Crystal, Symmetry, Theory, Result
AlAu2BaSe4, I222, r²SCAN+rVV10, states at the Fermi level 0.31 per eV per atom
Fe3Rh4Zn, R-3m, r2SCAN meta-GGA, states at the Fermi level per eV per atom of its element (Fe 3d) 0.53; states at the Fermi level per eV per atom of its element (Rh 4d) 0.14; states at the Fermi level per eV per atom of its element (Zn 3d) 0.005
TaFe4Cu, F-43m, r2SCAN meta-GGA, field gradient Vzz (Ta) 0.00 ×10²¹ V/m²; field gradient Vzz (Fe) -6.91 ×10²¹ V/m²; field gradient's asymmetry (Fe) 0.00; field gradient Vzz (Cu) 0.00 ×10²¹ V/m²
Se4SnY2, Fd-3m, r²SCAN+rVV10 shifted to the HSE06 gap, refractive index at long wavelengths 2.89; electronic permittivity 8.36; refractive index at 589 nm 2.79; onset of direct absorption at 1 per μm 1.75 eV; computed onset above band gap 0.01 eV; onset of direct absorption at 10 per μm 1.77 eV
Eu2O2S, P-3m1, r2SCAN meta-GGA, absorption of a small sphere in water (400 to 700 nm) 4.9 μm²/μm³; absorption of a small sphere in water (700 to 1350 nm) 9.4 μm²/μm³
In4Pd2Sc, P4/mmm, r2SCAN meta-GGA, unscreened plasma energy of free electrons 4.53 eV; least unscreened plasma energy over polarisations 4.13 eV; lowest plasmon 11.98 eV; plasmonic quality −ε1/ε2 at 633 nm 0.19; sunlight absorbed by an opaque piece 42 %; daylight through a 10 nm film 30 %
Ni6SbV, P4/mmm, r2SCAN meta-GGA, nearest neighbours (Ni–Ni) 2.46 Å; nearest neighbours (V–Ni) 2.46 Å; nearest neighbours (Ni–Sb) 2.55 Å
CrS6V2, P2/c, r²SCAN+rVV10, electron mass within layers 1.3 m_e; electron density of states mass 2.6 m_e; effective density of conduction states at 300 K 1.1e+20 per cm³; distance to the next conduction band of its spin 0.00 eV; hole mass 1.4 m_e; hole mass within layers 1.0 m_e
K5AgBi2, R-3m, r²SCAN shifted to the HSE06 gap + SOC, refractive index at long wavelengths 2.85; electronic permittivity 8.14; refractive index at 589 nm 3.21; birefringence at long wavelengths 0.640; birefringence at 589 nm 0.491; onset of direct absorption at 1 per μm 0.90 eV
BBaO4Y, P21/m, r2SCAN meta-GGA, energy above hull 66 meV/atom; cohesive energy 6.66 eV/atom; density 5.56 g/cm³
HfNa2O6Te, R-3, r2SCAN meta-GGA, mean Bader basin volume (Na) 8.1 Å³; mean Bader basin volume (Hf) 9.8 Å³; mean Bader basin volume (Te) 8.1 Å³; mean Bader basin volume (O) 14.1 Å³
Al2O3, P21/m, r2SCAN meta-GGA, elastic constant (C44) 94.1 GPa; elastic constant (C55) 71.3 GPa; elastic constant (C66) 55.1 GPa; elastic constant (C15) -0.2 GPa; elastic constant (C25) 3.4 GPa; elastic constant (C35) -2.8 GPa